| crystal | case | method | remark | result |
|---|---|---|---|---|
| bare (110)-oriented tungsten surface | N atom (in C2H5N; bonded to 2 C, and to 2 W of the surface) of the adsorbed product of the step NMe2* → MeN=CH2* + H* (earlier: NMe2 is adsorbed alone), at a coverage of 0.88/nm² | PBEsol ΔSCF on r2SCAN+rVV10 geometries | not checked against measurements; the product may have lower forms | core-level N 1s binding-energy shift (relative to N bonded to H and 2 C in gaseous HNMe2, after adding the adsorbate-free surface's work function) -1.22 eV |
| amorphous indium zinc oxide with an atomic In:Zn ratio of 2:1 | H atom (of a hydroxyl; nearest O at 0.975 and 2.19 Å; its O has Zn at 2.05 Å (which has 4 O), In at 2.21 Å (5 O), In at 2.26 Å (4 O)) at interstitial H (charge -1; as a hydroxyl; nearest metals Zn at 2.5 Å, Zn at 2.6 Å, Zn at 2.6 Å, In at 2.7 Å and In at 2.8 Å) | LAK on r2SCAN geometries | such values missed their lab check, which had only other elements; a learned potential made the glass; it may ionize in a larger cell; metals trap two of the electrons, and in HSE06 such forms are almost never as stable as charge +1 | ²H quadrupole coupling C_Q (eQV_zz/h) 0.272 MHz; EFG tensor asymmetry 0.07 |
| near-interface oxygen vacancy in a-ZrO2/a-Al2O3 | d = 4.1 Å from interface 1 into a-Al2O3, local coordination 3 × Al | DFT (r2SCAN) | one site in one model; a nearby site is lower; a lower state of another sort isn't counted; includes a wider rearrangement of the stack; not converged with the cell's size; a lower structure may be missing; the same calculation in HSE06 missed its lab check | spacing of the (q/q−1) and (q+1/q) charge transition levels, U_eff = ε(q/q−1) − ε(q+1/q), at q = +1 0.35 eV |
| near-interface oxygen vacancy in a-HfO2/a-Al2O3 | layer: amorphous HfO2, distance from interface 1: 0.9 Å, bonded atoms: 1 Al + 2 Hf, Fermi level: VBM of a-HfO2, reference: O2 molecules | hybrid DFT (HSE06) | one site in one model; the defect moves or rebonds away from this site; not converged with the cell's size; a lower structure may be missing; not checked against measurements | defect formation energy in charge state +2 -1.74 eV |
| amorphous Ga-Zn oxide (Ga:Zn = 1:1) | Ga atom (bonded to 5 O; to 4 O without the defect; 3.77 Å from the defect) at an O vacancy (charge 0; the missing O was bonded to 2 Ga and 1 Zn; nearest metals Ga at 1.5 Å, Ga at 1.6 Å, Zn at 2.3 Å, Zn at 3.3 Å and Ga at 3.6 Å) | LAK on r2SCAN geometries | such values missed their lab check; a learned potential made the glass | gallium-71 quadrupolar coupling C_Q -18.5 MHz |
| unpassivated clean GaAs(110) surface | reaction Ga(CH3)3(g) → Ga(CH3)2* + CH3* (dissociative adsorption; Ga(CH3)2 goes to the As atom and CH3 to the In atom) at two bonded surface atoms (bare In and bare As), 1.35 nm² simulation cell | r2SCAN+rVV10 | not checked against measurements; the adsorbed state is at another site | precursor-state adsorption energy before reaction (negative = bound) -0.97 eV |
| β-Si3N4 | C replacing Si complexed with Al replacing Si, N↑ − N↓ equivalent to 0 μB at q = -1 and 1 μB at q = -2 | DD-r2SCAN | the pair isn't bound at some charges | ΔQ (-1/-2) 3.46 amu^½ Å; max. atomic displacement, -1/-2 0.49 Å |
| a-In–Ga–Zn–O with cation ratio In:Ga:Zn = 1:1:2 | Zn atom (bonded to 4 O; 3.89 Å from the defect) at an O vacancy holding one H (charge -1; as H on metal; the missing O was bonded to 1 Ga and 2 Zn; nearest metals Zn at 1.6 Å, Ga at 1.7 Å, Zn at 2.1 Å, Zn at 3.2 Å and Ga at 3.3 Å) | DFT (r2SCAN) | such values missed their lab check; a learned potential made the glass; it may ionize in a larger cell; metals trap two of the electrons, and in HSE06 such forms are almost never as stable as charge +1 | ⁶⁷Zn NQCC (C_Q) 38.4 MHz; EFG tensor asymmetry 0.41 |